Within BEEF-vdW, Sr$_6$FeCoC$_8$ (#2) is found to have a net moment of 0.05 μB/atom.
Nb$_4$O$_5$ (#137) was studied in DFT (r2SCAN), where its reflectance at 589 nm equals 42.02 %, its refractive index at 589 nm equals 4.314, its refractive index at 193 nm equals 1.779 and its extinction coefficient at 193 nm equals 1.220.
Within DFT (r2SCAN), CoCu$_4$Ti$_7$ (#35) (on the lattice of CoCu4Al7) is found to have a mean distance to the nearest neighbour of 2.422 Å and a mean distance from the Ti site to its first shell of neighbours of 2.698 Å.
Within DFT (r2SCAN), Ti$_5$GeSi$_2$ (#140) is found to have a volume of 15.5 Å³/atom.
Mg8Pt4Pd2ZnAu (P2/m) was studied in DFT (r2SCAN), where its energy of formation equals -0.73 eV/atom.
Within DFT (LDA), C$_6$Cl$_2$N$_2$S$_4$ (#14) (at 4 GPa) is found to have a calculated smallest direct gap of 0.670 eV.
Y$_6$NiGe$_2$ (#189) (+2% biaxial strain in the (10-10) plane) was studied in HISS, where its calculated band gap equals 0.00 eV.
AuSn4 (I41/a) was studied in TM, where its density of states within about 0.2 eV of the Fermi level equals 0.488 states/eV per atom and its energy relative to the Ccce structure equals 42.60 meV/atom.
Within SevenNet-l3i5 (machine-learned potential), CsInBr$_3$ (#148) is found to have a volume of 39.6 Å³/atom.
Within hybrid DFT (HSE06), CsRb$_3$P$_2$Br$_{10}$ (#25) is found to have a calculated smallest direct gap of 3.415 eV, a shear modulus (Hill average) of 5.12 GPa, a Young's modulus (Hill average) of 12.96 GPa, a Poisson's ratio (Hill average) of 0.266, a longitudinal speed of sound in a polycrystal of 2.167 km/s and a transverse speed of sound in a polycrystal of 1.223 km/s.
Within AM05, Rb3ReO4 (Imm2) (+2.4% uniaxial strain along [001], other dimensions held) is found to have a calculated smallest direct gap of 1.791 eV.
Within DFT (PBEsol), C54 RuAl$_2$ (+1% biaxial strain in the (001) plane) is found to have an energy relative to the unstrained cell of 3.062 meV/atom and a mean in-plane stress, positive in tension of 3.497 GPa.
Within hybrid DFT (HSE06), V$_2$FePtNi$_4$Pd$_4$ (#1) (remark: doubtful: the cell isn't fully relaxed) is found to have a net moment of 0.93 μB/atom.
Within PET-MAD-S 1.6 (machine-learned potential), In$_7$As$_3$Sb$_4$ (#146) is found to have a volume of 32.0 Å³/atom.
Ge3Si2C3 (Fmm2) was studied in DFT (PBEsol), where its volume equals 13.4 Å³/atom.
Fe$_2$PtAl$_3$ (#123) (+2% uniaxial strain along [100], other dimensions held) was studied in PET-OMat-S (machine-learned potential), where its energy relative to the unstrained cell equals 3.583 meV/atom and its uniaxial stress, positive in tension equals 4.409 GPa.